First-principles data

HSE06 gives tetragonal Sc₂HfInC in P4/mmm (+1.5% uniaxial strain along [110], other dimensions held) a lowest optical phonon at the zone centre (negative if imaginary) of 118.7 cm⁻¹.

SevenNet-0 (machine-learned potential) predicts that orthorhombic Nb₂Mo₂CN₂ in Imm2 (remark: without LO-TO splitting) has a highest zone-center phonon of 559 cm-1.

SG4 gives monoclinic Ga₂AlPTe₃ in Cm (remark: doubtful: the gap is so narrow that the bands may be crossed or inverted) a calculated band gap of 0.09 eV.

r2SCAN gives tetragonal Ba₂CuAgN in P4/mmm a resistivity times mean free path, ρλ (along c) of 12.98 10⁻¹⁶ Ω m².

TPSS gives orthorhombic titanium monosulfide in Cmcm a density of states within about 0.4 eV of the Fermi level of 0.612 states/eV per atom.

PBEsol predicts that GaAlN2 in Pmmn (-2% biaxial strain in the (100) plane) has a volume of 8.6 Å³/atom.

r2SCAN+rVV10 gives orthorhombic Cr₂InGaO₈ in Imm2 a calculated band gap of 0.00 eV.

r2SCAN+D3(BJ) predicts that trigonal TiSn₂Se₆ in P3̄1m (on the lattice of TiSn2S6) has a mean distance to the nearest neighbour of 2.570 Å and a mean distance from the Se site to its 3 nearest neighbours of 2.616 Å.

HSE06+BSE gives orthorhombic GaAl₄N₅ in Imm2 a refractive index at 589 nm with excitons of 2.235.

r2SCAN predicts that orthorhombic Au₇Cu in Fmmm (remark: without LO-TO splitting) has a highest zone-center phonon of 149 cm-1.

PBEsol+D3(BJ)-ATM gives cubic KRbNaBiF₆ in F4̄3m (on the lattice of KRbNaInF6) a lowest optical phonon at the zone centre (negative if imaginary) of -118.5 cm⁻¹.

SevenNet-0 (machine-learned potential) gives triclinic ZnCd₃P₈ in P1 a bulk modulus of 45 GPa.

DD-RSH-CAM+SOC predicts that ottemannite tin sesquisulfide has a calculated smallest direct gap of 1.405 eV.

MACE-MPA-0+D3(BJ) (machine-learned potential) gives stannite-type CuMn₂InSe₄ in I4̄2m a formation energy of -0.42 eV/atom.

WC gives cubic Zn₃GeN in Pm3̄m a formation energy of 0.26 eV/atom.

PBEsol predicts that hexagonal ZrTi₅O₆ in P6̄2m has a formation energy of -2.70 eV/atom.

PBEsol predicts that α-SnS in Pnma (-1% biaxial strain in the (100) plane) (remark: doubtful: it relaxed to a cell whose proportions differ from the given one's by over 8%; without LO-TO splitting) has a highest zone-center phonon of 273 cm-1.

LDA predicts that orthorhombic W₃Ir₅ in Amm2 (on the lattice of V3Ir5) has a density of states within about 0.2 eV of the Fermi level of 0.536 states/eV per atom.

r2SCAN gives monoclinic KLiTl₂O₂ in Cm a formation energy of -1.13 eV/atom.

M11-L gives MoRh2Zn in I4/mmm a density of states within about 0.2 eV of the Fermi level of 0.556 states/eV per atom and a mean Fermi velocity of 3.009 10⁵ m/s.

HISS gives rhombohedral Be₂Pb₃S₃Se₂ in R3̄m a density of states within about 0.2 eV of the Fermi level of 0.044 states/eV per atom.

PET-OMat-S (machine-learned potential) gives Ag3BiTe4 in I4/mmm a lowest optical phonon at the zone centre (negative if imaginary) of 16.91 cm⁻¹.

TASK predicts that cubic Sr₃BaO₄ in Pm3̄m has a calculated smallest direct gap of 3.952 eV.

r2SCAN+rVV10 gives trigonal HfSeTe in P3m1 (+2% biaxial strain in the (0001) plane) a volume of 28.9 Å³/atom.